| Compound | Symmetry | System | Method | Remark | Result |
|---|---|---|---|---|---|
| KFr$_{2}$H$_{3}$ | I4/mmm, No. 139 | - | DD-r2SCANH | - | theoretical VBM–CBM gap 4.48 eV |
| Au$_{2}$MgGeO$_{4}$ | I$\bar{4}$, No. 82 | on the lattice of MgAg2GeO4 | DFT (r2SCAN) | without LO-TO splitting | highest phonon wavenumber at q = 0 (without LO–TO splitting) 777 cm⁻¹ |
| NiRu$_{5}$ | P$\bar{6}$m2, No. 187 | on the lattice of Ru5Pt | DFT-PBEsol | - | phonon-limited in-plane resistivity ρ$_{ab}$ at 300 K 11.33 μΩ·cm; phonon contribution to the c-axis resistivity at 300 K 17.42 μΩ·cm; electron-phonon mass enhancement parameter λ 0.465; mean free path l$_{e}$ of conduction electrons at 300 K 5.062 nm |
| ZrHfN$_{2}$O | I4mm, No. 107 | - | LAK | doubtful: it includes the strain energy of another functional's geometry | E$_{form}$ -2.48 eV per atom |
| Cu$_{4}$ZrLi | F$\bar{4}$3m, No. 216 | - | MS-PBEl | - | theoretical VBM–CBM gap 0.00 eV |
| AlGa$_{3}$As$_{2}$Sb$_{2}$ | Pmm2, No. 25 | - | MACE-MPA-0 (machine-learned potential) | - | E$_{form}$ -0.25 eV per atom |
| NaCl-type chromium monocarbide | - | -0.8% biaxial strain in the (110) plane | PET-OMat-S (machine-learned potential) | - | E(ε) − E(0) 1.886 meV atom⁻¹; mean in-plane stress σ$_{∥}$ (positive = tensile) -4.595 GPa |
| Hf2Zr2CN | Cmmm | - | DFT (r2SCAN) | - | intrinsic resistivity at 300 K 27.0 μΩ·cm |
| NiPt$_{5}$ | P4/mmm, No. 123 | - | DFT-PBEsol | - | cell volume per atom 14.3 A^3/atom |
| MoV$_{3}$S$_{5}$Se$_{3}$ | P3m1, No. 156 | on the lattice of W3MoS5Se3 | HISS | - | theoretical VBM–CBM gap 0.00 eV |
| GaMo$_{3}$C$_{2}$ | P6$_{3}$/mmc, No. 194 | - | DFT (r2SCAN) | - | cell volume per atom 12.4 A^3/atom |
| ordered Al$_{0.5}$In$_{0.375}$Ga$_{0.125}$ | P4/mmm, No. 123 | - | DFT-PBEsol | - | electronic density of states near the Fermi level (within about 0.2 eV) 0.438 states/eV per atom |